We ran r2SCAN+rVV10 on MgPtIn (110) (space group F-43m) and found that its γ_surf is 1.2 J/m^2. We ran r²SCAN on Hg2BeTe3 (100) (space group Cmc21) and found that its γ_surf is 0.1 J/m^2. We ran r²SCAN on PrNiBi2 (101) (space group P4/nmm) (no spin) and found that its γ_surf is 0.7 J/m^2. When PdPt3 (213) (space group I4/mmm) is calculated with r²SCAN, the γ_surf is 1.8 J/m^2. When the (100) surface of PrFeGe3 (space group I4mm) is calculated with r²SCAN, the γ_surf is 1.0 J/m^2. We ran r²SCAN on Pd4InSb (111) (space group Pnma) and found that its γ_surf is 1.0 J/m^2. When CaLaAl (10-10) (space group P63/mmc) is calculated with r²SCAN, the γ_surf is 0.9 J/m^2. When LaAl12 (110) (space group I4/mmm) is calculated with r²SCAN, the γ_surf is 1.0 J/m^2. In the lab, Be (hcp, P63/mmc) shows a mean surface energy of 1 J/m². When the (20-21) surface of Be (space group P63/mmc) is calculated with r²SCAN, the γ_surf is 1.9 J/m^2. We ran r²SCAN on ditantalum boride (001) (space group I4/m) and found that its γ_surf is 3.1 J/m^2. We ran r²SCAN on Ba2AuBi (111) (space group Fm-3m) and found that its γ_surf is 0.4 J/m^2. When erbium monosilicide (001) (space group Pnma) is calculated with r²SCAN, the γ_surf is 1.4 J/m^2. When Sn2Sb2Se5 (0001) (space group P-3m1) is calculated with r2SCAN+rVV10, the γ_surf is 0.2 J/m^2. When the (011) surface of MgGeO3 (space group Pbca) is calculated with r²SCAN, the γ_surf is 1.2 J/m^2. We ran r²SCAN on gold(I) sulfide (100) (space group Pn-3m) and found that its γ_surf is 0.6 J/m^2. When scandium carbodiimide (01-12) (space group R-3c) is calculated with r2SCAN+rVV10, the γ_surf is 0.7 J/m^2.